DFT results

Crystal, Symmetry, Method, Result
tetragonal Sr5Bi3H, I4/mcm, r2SCAN+rVV10 shifted to the HSE06 gap, long-wavelength refractive index 3.16; high-frequency dielectric constant 9.99; refractive index at 589 nm 3.86; birefringence Δn at long wavelengths 0.063; optical anisotropy Δn (589 nm) 0.346; photon energy hν at the 1 per micron onset of direct absorption 1.41 eV
TlSrSmBr6, P-31c, r2SCAN+rVV10 shifted to the HSE06 gap, long-wavelength refractive index 1.85; high-frequency dielectric constant 3.42; refractive index at 589 nm 1.90; birefringence Δn at long wavelengths 0.021; optical anisotropy Δn (589 nm) 0.022; Abbe number V_d 24
Ba3YPtRuO9, C2/m, r2SCAN shifted to the HSE06 gap, long-wavelength refractive index 2.31; high-frequency dielectric constant 5.33; refractive index at 589 nm 2.66; birefringence Δn at long wavelengths 0.236; optical anisotropy Δn (589 nm) 0.783; photon energy hν at the 1 per micron onset of direct absorption 1.77 eV
orthorhombic NaLiY2S4, Imma, r2SCAN shifted to the HSE06 gap, long-wavelength refractive index 2.25; high-frequency dielectric constant 5.05; refractive index at 589 nm 2.35; birefringence Δn at long wavelengths 0.002; optical anisotropy Δn (589 nm) 0.002; Abbe number V_d 15
monoclinic FrRhH4, C2/c, r2SCAN shifted to the HSE06 gap, long-wavelength refractive index 2.05; high-frequency dielectric constant 4.21; refractive index at 589 nm 2.39; birefringence Δn at long wavelengths 0.530; optical anisotropy Δn (589 nm) 1.196; photon energy hν at the 1 per micron onset of direct absorption 2.22 eV
C16H14N4O, P21, r2SCAN+rVV10 shifted to the HSE06 gap, long-wavelength refractive index 1.75; high-frequency dielectric constant 3.06; refractive index at 589 nm 1.79; birefringence Δn at long wavelengths 0.145; optical anisotropy Δn (589 nm) 0.159; Abbe number V_d 29
C12H9MnO3S, P21/m, r2SCAN+rVV10 shifted to the HSE06 gap, long-wavelength refractive index 1.92; high-frequency dielectric constant 3.69; refractive index at 589 nm 2.02; birefringence Δn at long wavelengths 0.189; optical anisotropy Δn (589 nm) 0.283; photon energy hν at the 1 per micron onset of direct absorption 2.97 eV
rhombohedral Ba4SrSn5O15, R-3m, r2SCAN shifted to the HSE06 gap, long-wavelength refractive index 1.98; high-frequency dielectric constant 3.91; refractive index at 589 nm 2.03; birefringence Δn at long wavelengths 0.000; optical anisotropy Δn (589 nm) 0.000; photon energy hν at the 1 per micron onset of direct absorption 3.18 eV
tetragonal BeZnSn2As4, I-42m, r2SCAN shifted to the HSE06 gap, long-wavelength refractive index 3.43; high-frequency dielectric constant 11.8; refractive index at 589 nm 4.05; birefringence Δn at long wavelengths 0.043; optical anisotropy Δn (589 nm) 0.257; photon energy hν at the 1 per micron onset of direct absorption 1.00 eV
monoclinic C11H13CuNO6, P2_1, r2SCAN+rVV10 shifted to the HSE06 gap, long-wavelength refractive index 1.65; high-frequency dielectric constant 2.73; refractive index at 589 nm 1.68; birefringence Δn at long wavelengths 0.104; optical anisotropy Δn (589 nm) 0.113; Abbe number V_d 37
monoclinic CsK3Cd2Pb2, Pm, r2SCAN shifted to the HSE06 gap, long-wavelength refractive index 3.62; high-frequency dielectric constant 13.1; refractive index at 589 nm 3.51; birefringence Δn at long wavelengths 0.935; optical anisotropy Δn (589 nm) 1.646; photon energy hν at the 1 per micron onset of direct absorption 0.66 eV
monoclinic K2BiInS4, P2/m, r2SCAN+rVV10 shifted to the HSE06 gap, long-wavelength refractive index 2.52; high-frequency dielectric constant 6.33; refractive index at 589 nm 2.71; birefringence Δn at long wavelengths 0.204; optical anisotropy Δn (589 nm) 0.276; photon energy hν at the 1 per micron onset of direct absorption 2.88 eV